Computed values

Calculations on WTa<sub>3</sub>SeTe<sub>7</sub> (space group Pm, monoclinic) with rev-vdW-DF2 yield a near-Fermi-level density of states (DOS, window half-width ≈ 0.4 eV) of 0.515 states/eV per atom. Calculations on VSn<sub>3</sub>S<sub>8</sub> (space group P2/m, monoclinic) (+1.5% uniaxial strain along [100]) with PBE+D3(BJ) yield a near-Fermi-level density of states (DOS, window half-width ≈ 0.4 eV) of 0.331 states/eV per atom, a spin polarization near the Fermi level of 47.53 %, a maximum site-projected spin moment of 0.782 μ_B, an E<sub>strained</sub> − E<sub>unstrained</sub> of 1.701 meV/atom and a uniaxial stress σ (positive in tension) of 1.715 GPa. With vdW-DF-C09, we obtain for WHf<sub>2</sub>SiO<sub>8</sub> (space group Pm, monoclinic) (at 1.5 GPa) a near-Fermi-level density of states (DOS, window half-width ≈ 0.4 eV) of 0.236 states/eV per atom. Calculations on Fe<sub>3</sub>CoPt<sub>4</sub>Ni<sub>4</sub> (space group Pmm2, orthorhombic) (-1% uniaxial strain along [100]) with DFT-PBEsol yield a near-Fermi-level density of states (DOS, window half-width ≈ 0.4 eV) of 0.892 states/eV per atom, a spin polarization near the Fermi level of -51.60 % and a maximum site-projected spin moment of 3.049 μ_B. With DFT-r2SCAN, we obtain for Hf<sub>2</sub>Ti<sub>6</sub>CN<sub>3</sub> (space group C2/m, monoclinic) (-4.5% uniaxial strain along [100]) a near-Fermi-level density of states (DOS, window half-width ≈ 0.4 eV) of 0.498 states/eV per atom, an E<sub>strained</sub> − E<sub>unstrained</sub> of 18.87 meV/atom and a uniaxial stress σ (positive in tension) of -10.32 GPa. Calculations on Zr<sub>3</sub>Nb<sub>3</sub>C<sub>2</sub>N<sub>4</sub> (space group P4mm, tetragonal) (+1.5% biaxial strain in the (001) plane) with DFT-PBE yield a near-Fermi-level density of states (DOS, window half-width ≈ 0.4 eV) of 0.377 states/eV per atom and a mean in-plane stress σ<sub>∥</sub> (positive = tensile) of 9.118 GPa. Calculations on Ruddlesden–Popper La<sub>4</sub>Co<sub>3</sub>O<sub>10</sub> (space group I4/mmm, tetragonal) with DFT-PBEsol (remark: doubtful) yield a near-Fermi-level density of states (DOS, window half-width ≈ 0.4 eV) of 0.470 states/eV per atom, a spin polarization near the Fermi level of -63.32 % and a maximum site-projected spin moment of 1.441 μ_B. Calculations on W<sub>2</sub>Ti<sub>2</sub>SSe<sub>7</sub> (space group Pm, monoclinic) with PBE+D3(BJ) yield a near-Fermi-level density of states (DOS, window half-width ≈ 0.4 eV) of 0.296 states/eV per atom. Calculations on Ru<sub>8</sub>CuAl<sub>7</sub> (space group I4/mmm, tetragonal) with DFT-PBEsol yield a near-Fermi-level density of states (DOS, window half-width ≈ 0.4 eV) of 0.830 states/eV per atom. Calculations on Ta<sub>2</sub>WMo<sub>3</sub>C<sub>6</sub> (space group Cm, monoclinic) (+3% uniaxial strain along [001]) with DFT-PBEsol yield a near-Fermi-level density of states (DOS, window half-width ≈ 0.4 eV) of 0.456 states/eV per atom. With PBE+D3(BJ), we obtain for GaVTe<sub>4</sub> (space group P2/m, monoclinic) (-1.5% uniaxial strain along [001], other dimensions held) a near-Fermi-level density of states (DOS, window half-width ≈ 0.4 eV) of 0.589 states/eV per atom and a maximum site-projected spin moment of 1.106 μ_B. Calculations on orthorhombic LaTiO3 (space group Pnma) (-1.5% biaxial strain in the (001) plane) with WC (remark: doubtful: the average over energy may be far from the value at the Fermi level itself, and can even change the other way) yield a near-Fermi-level density of states (DOS, window half-width ≈ 0.4 eV) of 0.425 states/eV per atom. With WC, we obtain for Hf6C5 (space group C2/m) (+2.4% biaxial strain in the (001) plane) a near-Fermi-level density of states (DOS, window half-width ≈ 0.4 eV) of 0.244 states/eV per atom. With DFT (LDA), we obtain for CuO (space group P4/nmm, tetragonal) a near-Fermi-level density of states (DOS, window half-width ≈ 0.4 eV) of 0.485 states/eV per atom. With DFT-PBEsol, we obtain for Mg2RuO4 (space group Cmce) a near-Fermi-level density of states (DOS, window half-width ≈ 0.4 eV) of 0.463 states/eV per atom, a spin polarization near the Fermi level of -63.18 % and a maximum site-projected spin moment of 1.371 μ_B. With DFT-PBEsol, we obtain for Cr<sub>6</sub>C<sub>5</sub> (space group C2/m, monoclinic) a near-Fermi-level density of states (DOS, window half-width ≈ 0.4 eV) of 1.006 states/eV per atom. With DFT-PBE, we obtain for Li<sub>4</sub>Au<sub>3</sub>Cu<sub>3</sub>Ge<sub>2</sub> (space group Cm, monoclinic) (+1.2% biaxial strain in the (010) plane) a near-Fermi-level density of states (DOS, window half-width ≈ 0.4 eV) of 0.315 states/eV per atom and a mean in-plane stress σ<sub>∥</sub> (positive = tensile) of 1.415 GPa. With DFT-PBEsol, we obtain for In<sub>2</sub>NAs (space group Cm, monoclinic) a near-Fermi-level density of states (DOS, window half-width ≈ 0.4 eV) of 0.123 states/eV per atom. With rev-vdW-DF2, we obtain for CoNi<sub>3</sub>Si<sub>8</sub> (space group Cmmm, orthorhombic) a near-Fermi-level density of states (DOS, window half-width ≈ 0.4 eV) of 0.200 states/eV per atom. Calculations on WTaS<sub>2</sub>Se<sub>2</sub> (space group P-3m1, trigonal) with PBE+D3(BJ) yield a near-Fermi-level density of states (DOS, window half-width ≈ 0.4 eV) of 0.327 states/eV per atom. Calculations on Th<sub>5</sub>Sb<sub>3</sub> (space group P6<sub>3</sub>/mcm, hexagonal) (at 2 GPa) with DFT-PBEsol yield a near-Fermi-level density of states (DOS, window half-width ≈ 0.4 eV) of 1.091 states/eV per atom. Calculations on HfTiRu2O8 (space group P2/m) with DFT-PBEsol (remark: doubtful: the average over energy may be far from the value at the Fermi level itself, and can even change the other way) yield a near-Fermi-level density of states (DOS, window half-width ≈ 0.4 eV) of 0.644 states/eV per atom. Calculations on Mn<sub>2</sub>AsCl (space group P4mm, tetragonal) with rev-vdW-DF2 yield a near-Fermi-level density of states (DOS, window half-width ≈ 0.4 eV) of 0.371 states/eV per atom and a maximum site-projected spin moment of 3.453 μ_B. Calculations on WMo2VTe8 (space group Pmm2) with DFT (LDA) (remark: doubtful) yield a near-Fermi-level density of states (DOS, window half-width ≈ 0.4 eV) of 0.299 states/eV per atom.